1. ZnBeSe2 (Pmn21, orthorhombic): r2SCAN rms displacement u_rms of Zn along [100] at T = 298 K 0.104 Å, root-mean-square displacement of zinc atoms along b at 298 K 0.100 Å, root mean square atomic displacement (Zn, ∥ c, 298 K) 0.103 Å, rms displacement u_rms of Be along [100] at T = 298 K 0.100 Å, root-mean-square displacement of beryllium atoms along b at 298 K 0.097 Å, root mean square atomic displacement (Be, ∥ c, 298 K) 0.098 Å
2. BaSrZnN2 (I4mm, tetragonal): r2SCAN root mean square atomic displacement (Ba, ∥ c, 298 K) 0.099 Å, root-mean-square displacement of barium perpendicular to the c axis at 298 K 0.090 Å, root mean square atomic displacement (Sr, ∥ c, 298 K) 0.094 Å, root-mean-square displacement of strontium perpendicular to the c axis at 298 K 0.109 Å, root mean square atomic displacement (Zn, ∥ c, 298 K) 0.092 Å, root-mean-square displacement of zinc perpendicular to the c axis at 298 K 0.101 Å
3. Hf(AsO4)F (C2/m, monoclinic): r2SCAN rms displacement u_rms of O along [100] at T = 298 K 0.088 Å, root-mean-square displacement of oxygen atoms along b at 298 K 0.107 Å, root mean square atomic displacement (O, ∥ c, 298 K) 0.083 Å, rms displacement u_rms of F along [100] at T = 298 K 0.078 Å, root-mean-square displacement of fluorine atoms along b at 298 K 0.138 Å, root mean square atomic displacement (F, ∥ c, 298 K) 0.082 Å
4. Gd2Si2O7 (Pnma): r2SCAN rms displacement u_rms of Gd along [100] at T = 298 K 0.067 Å, root-mean-square displacement of gadolinium atoms along b at 298 K 0.065 Å, root mean square atomic displacement (Gd, ∥ c, 298 K) 0.076 Å, rms displacement u_rms of Si along [100] at T = 298 K 0.065 Å, root-mean-square displacement of silicon atoms along b at 298 K 0.067 Å, root mean square atomic displacement (Si, ∥ c, 298 K) 0.063 Å